DFT results

r2SCAN run on NiRuIrPt (P4mm, #99) finished: electric field gradient V_zz at Ir = 4.00 ×10²¹ V/m², (V_xx − V_yy)/V_zz at the Ir site = 0.00, unsigned quadrupole coupling constant (QCC) of Ir = 79.0 MHz, highest-frequency Ir NQR line = 39.5 MHz
r2SCAN run on Ca₂PtAu (Amm2, #38) finished: electric field gradient V_zz at Pt = 9.11 ×10²¹ V/m², (V_xx − V_yy)/V_zz at the Pt site = 0.76, electric field gradient V_zz at Au = 16.8 ×10²¹ V/m², (V_xx − V_yy)/V_zz at the Au site = 0.73, unsigned quadrupole coupling constant (QCC) of Au = 222 MHz, highest-frequency Au NQR line = 121 MHz
r2SCAN+rVV10 run on Sr₃AuSn₃Bi₂ (P6̄2m, #189) finished: electric field gradient V_zz at Au = -4.84 ×10²¹ V/m², (V_xx − V_yy)/V_zz at the Au site = 0.00
r2SCAN run on LaCuAu (P6̄m2, #187) finished: electric field gradient V_zz at Au = 31.8 ×10²¹ V/m², (V_xx − V_yy)/V_zz at the Au site = 0.00, unsigned quadrupole coupling constant (QCC) of Au = 421 MHz, highest-frequency Au NQR line = 211 MHz
r2SCAN run on NbPdPt (Cmcm, #63) finished: electric field gradient V_zz at Pt = 8.41 ×10²¹ V/m², (V_xx − V_yy)/V_zz at the Pt site = 0.58
r2SCAN run on Mg5IrAu2 (Pbam) finished: electric field gradient V_zz at Ir = -5.42 ×10²¹ V/m², (V_xx − V_yy)/V_zz at the Ir site = 0.54, unsigned quadrupole coupling constant (QCC) of Ir = 107 MHz, highest-frequency Ir NQR line = 56.1 MHz, electric field gradient V_zz at Au = 20.3 ×10²¹ V/m², (V_xx − V_yy)/V_zz at the Au site = 0.11
r2SCAN run on MgIrGe₂ (Cmcm, #63) finished: electric field gradient V_zz at Ir = -6.57 ×10²¹ V/m², (V_xx − V_yy)/V_zz at the Ir site = 0.41
r2SCAN run on Pd6Pt2Sn (C2/m) finished: electric field gradient V_zz at Pt = -4.39 ×10²¹ V/m², (V_xx − V_yy)/V_zz at the Pt site = 0.17
r2SCAN run on YPtB₄ (I4/mmm, #139) finished: electric field gradient V_zz at Pt = 6.42 ×10²¹ V/m², (V_xx − V_yy)/V_zz at the Pt site = 0.19
r2SCAN run on Ti₃IrCu₂ (Cmmm, #65) finished: electric field gradient V_zz at Ir = -9.66 ×10²¹ V/m², (V_xx − V_yy)/V_zz at the Ir site = 0.80, unsigned quadrupole coupling constant (QCC) of Ir = 191 MHz, highest-frequency Ir NQR line = 105 MHz
r2SCAN run on HfAu₅ (Cmmm, #65) finished: electric field gradient V_zz at Hf = -2.97 ×10²¹ V/m², (V_xx − V_yy)/V_zz at the Hf site = 0.08, unsigned quadrupole coupling constant (QCC) of Hf = 242 MHz, highest-frequency Hf NQR line = 51.8 MHz
r2SCAN run on NbRuRhIr (Pmmm, #47) finished: electric field gradient V_zz at Ru = -1.76 ×10²¹ V/m²
r2SCAN+U run on Y₂FeIrO₇ (Imma, #74) finished: electric field gradient V_zz at Ir = 17.9 ×10²¹ V/m², (V_xx − V_yy)/V_zz at the Ir site = 0.43, unsigned quadrupole coupling constant (QCC) of Ir = 353 MHz, highest-frequency Ir NQR line = 182 MHz
r2SCAN run on Rh₂PdPt (P4mm, #99) finished: electric field gradient V_zz at Pt = 1.75 ×10²¹ V/m², (V_xx − V_yy)/V_zz at the Pt site = 0.00
r2SCAN run on YSc2AuC (P4/mmm) finished: electric field gradient V_zz at Au = -29.2 ×10²¹ V/m², (V_xx − V_yy)/V_zz at the Au site = 0.00, unsigned quadrupole coupling constant (QCC) of Au = 386 MHz, highest-frequency Au NQR line = 193 MHz
r2SCAN run on FeNi6Pt2 (C2/m) finished: electric field gradient V_zz at Pt = -5.43 ×10²¹ V/m², (V_xx − V_yy)/V_zz at the Pt site = 0.27
r2SCAN run on EuIrAl₄Si₂ (P4/mmm, #123) finished: electric field gradient V_zz at Ir = -0.33 ×10²¹ V/m², (V_xx − V_yy)/V_zz at the Ir site = 0.00
r2SCAN run on CaRhIr (Imma, #74) finished: electric field gradient V_zz at Ir = -10.8 ×10²¹ V/m², (V_xx − V_yy)/V_zz at the Ir site = 0.29, unsigned quadrupole coupling constant (QCC) of Ir = 213 MHz, highest-frequency Ir NQR line = 108 MHz
r2SCAN+U run on TlCuOsO5 (C2/c) finished: electric field gradient V_zz at Os = 25.8 ×10²¹ V/m², (V_xx − V_yy)/V_zz at the Os site = 0.21, unsigned quadrupole coupling constant (QCC) of Os = 536 MHz, highest-frequency Os NQR line = 270 MHz
r2SCAN run on Sr₂CoAuN (P4/mmm, #123) finished: electric field gradient V_zz at Co = 1.49 ×10²¹ V/m²
r2SCAN run on Sc₃MgPt₄ (P4/mmm, #123) finished: electric field gradient V_zz at Pt = 3.97 ×10²¹ V/m², (V_xx − V_yy)/V_zz at the Pt site = 0.70
r2SCAN run on SrPtAuIn₂ (P4/nmm, #129) finished: electric field gradient V_zz at Pt = -1.98 ×10²¹ V/m², (V_xx − V_yy)/V_zz at the Pt site = 0.00
r2SCAN run on Sc4PdAu2Zn (R-3m) finished: electric field gradient V_zz at Au = 2.45 ×10²¹ V/m², (V_xx − V_yy)/V_zz at the Au site = 0.00
r2SCAN run on PdAu (Pmma, #51) finished: electric field gradient V_zz at Au = 1.20 ×10²¹ V/m², (V_xx − V_yy)/V_zz at the Au site = 0.86
r2SCAN run on TaCoAu (Cmcm) finished: electric field gradient V_zz at Au = -15.5 ×10²¹ V/m², (V_xx − V_yy)/V_zz at the Au site = 0.21, unsigned quadrupole coupling constant (QCC) of Au = 205 MHz, highest-frequency Au NQR line = 103 MHz
r2SCAN+rVV10 run on PdAu₂Bi₄ (C2/m, #12) finished: electric field gradient V_zz at Au = 4.85 ×10²¹ V/m², (V_xx − V_yy)/V_zz at the Au site = 1
r2SCAN run on MgPt₂Zn (P4/mmm, #123) finished: electric field gradient V_zz at Pt = 21.5 ×10²¹ V/m², (V_xx − V_yy)/V_zz at the Pt site = 0.07
r2SCAN run on Ba₂IrZn (Amm2, #38) finished: electric field gradient V_zz at Ir = 16.9 ×10²¹ V/m², (V_xx − V_yy)/V_zz at the Ir site = 0.70, unsigned quadrupole coupling constant (QCC) of Ir = 334 MHz, highest-frequency Ir NQR line = 180 MHz
r2SCAN+rVV10 run on RbAcAu2Sb2 (P-3m1) finished: electric field gradient V_zz at Au = 40.0 ×10²¹ V/m², (V_xx − V_yy)/V_zz at the Au site = 0.00, unsigned quadrupole coupling constant (QCC) of Au = 530 MHz, highest-frequency Au NQR line = 265 MHz
r2SCAN run on BaAuZn₂P (I4mm, #107) finished: electric field gradient V_zz at Au = -9.94 ×10²¹ V/m², (V_xx − V_yy)/V_zz at the Au site = 0.00
r2SCAN run on La₂CuSi₂ (C2/m, #12) finished: electric field gradient V_zz at Cu = 6.12 ×10²¹ V/m², (V_xx − V_yy)/V_zz at the Cu site = 0.12, unsigned quadrupole coupling constant (QCC) of Cu = 32.6 MHz, highest-frequency Cu NQR line = 16.3 MHz
r2SCAN run on La₄RuPt (C2/c, #15) finished: electric field gradient V_zz at Pt = -12.9 ×10²¹ V/m², (V_xx − V_yy)/V_zz at the Pt site = 0.59